Computed values

Crystal  Symmetry  Case  Method  Remark  Result
monoclinic Cs2ScAlTe4  #5  -  HSE  -  calculated E_g^dir 2.885 eV
trigonal ZrSn2O6  #162  -  GGA-PBEsol  -  conduction-band effective mass 0.38 m₀
cubic BTaO4  #216  -  LDA  -  ν_H 0.381; aggregate compressional wave velocity V_P 7.013 km s⁻¹; transverse wave speed c_T in a polycrystalline solid 3.078 km s⁻¹; elastic Debye temperature θ_D 395.4 K
monoclinic GaAlSe3  #9  -  SCAN+rVV10  -  mean atomic volume 25 A^3/atom
monoclinic RhCuTe4  #10  -  HSE  -  lowest optical-branch frequency at the BZ center (negative for an imaginary mode) 60.49 1/cm
trigonal Cd5Hg3S8  #156  biaxially strained by -2% in the (0001) plane  r²SCAN  -  elastic strain energy 5.910 meV atom⁻¹; mean in-plane normal stress in the tension-positive convention -1.855 GPa
SrMg3O4  Pm-3m  -  MACE-MPA-0 (machine-learned potential)  -  mean atomic volume 12 A^3/atom
Pt2CuZn  Pmmm  -  HSE  -  mean atomic volume 14 A^3/atom
orthorhombic VSn3O8  #71  -  GGA-PBEsol  -  transverse wave speed c_T in a polycrystalline solid 3.803 km s⁻¹; elastic Debye temperature θ_D 559.2 K
cubic CrMn2Ga  #225  -  SOGGA  doubtful  formation enthalpy -0.1 eV/atom
Mg3HgS2SeTe  Cm  -  PBEsol+D3(BJ)  -  mean atomic volume 26 A^3/atom
tetragonal SrNiAlGe2  #107  -  GGA-PBEsol  -  lowest optical-branch frequency at the BZ center (negative for an imaginary mode) 90.43 1/cm; ρ_ab (phonon-limited, 300 K) 17.23 μΩ-cm; phonon-limited resistivity along the c axis at room temperature 13.93 μΩ-cm; dimensionless electron–phonon coupling λ_el-ph 0.288; mean free path l_e of conduction electrons at room temperature 11.74 nm